Calculated properties

At the DFT (r2SCAN) level, a Zn atom (bonded to 4 O; 3.95 Å from the defect) at an O vacancy holding one H (charge -1; as H on metal; the missing O was bonded to 2 Ga and 1 Zn; nearest metals Ga at 1.6 Å, Zn at 1.7 Å, Ga at 2.1 Å, Ga at 3.1 Å and Zn at 3.5 Å) in melt-quenched amorphous InGaZnO4 (quench rate 3 K/ps) (remark: not checked against measurements; a learned potential made the glass; it may ionize in a larger cell; metals trap two of the electrons, and in HSE06 such forms are almost never as stable as charge +1; without the cell's charged background, about 0.2 eV higher per unit of positive charge; with the core hole its sign may differ) shows a Zn 1s binding energy shift in the initial-state approximation, relative to the Zn mean in the pristine film of 0.27 eV and a defect-induced initial-state shift in the Zn 1s binding energy of the same atom of -0.04 eV.